## Sr₂Cu₃As₄ in #115
r²SCAN results
cell volume per atom: 20 Å³ per atom

## C₁₀H₁₁Cl₂NO₂ in #7
r2SCAN+rVV10 results
hole effective mass along the b axis: 1.5 mₑ
hole effective mass mh* at 3° from [100]: 2.1 mₑ
effective mass of holes at 3° to the ab-plane normal: 13 mₑ

## CaLaMgZn in #99
r²SCAN results
net spin moment: 0.1 Bohr magnetons per atom

## Ba₄LaRu₃O₁₂ in #8
r²SCAN results
cell volume per atom: 15 Å³ per atom

## NaTi2O4 in Pnma
r2SCAN+U results
N(EF): 0.15 per eV per atom

## LaPd₄Pt in #65
r²SCAN results
calculated band gap with SOC: 0.00 eV

## CaAl₂I₈ in #12
r2SCAN+rVV10 results
convex hull distance ΔE_hull: 10 meV per atom
cohesive energy (E_coh): 2.98 eV atom⁻¹
volumetric mass density: 4.01 g/cm³
formation energy with SOC: -1.026 eV atom⁻¹

## Fe8Cu in I4/mmm
r²SCAN results
slope of ln(magnetic moment) vs. ln(volume): 0.49
bulk modulus B: 176 GPa

## YNi₄In₆ in #121
r²SCAN results
average Bader volume of Y: 17.0 Å^3
average Bader volume of Ni: 15.1 Å^3
average Bader volume of In: 22.0 Å^3

## TlICl₅ in #15
HSE06 results
calculated band-gap energy: 0.0 eV

## TiVCP in #164
r²SCAN results
elastic stiffness constant C11: 366 GPa
elastic stiffness constant C12: 110 GPa
elastic stiffness constant C13: 148 GPa
elastic stiffness constant C33: 403 GPa
elastic stiffness constant C44: 205 GPa
elastic stiffness constant C14: -4.9 GPa

## PbTm₂S₄ in #62
r²SCAN results
average Bader volume of Pb: 23.9 Å^3
average Bader volume of Tm: 14.4 Å^3
average Bader volume of S: 28.5 Å^3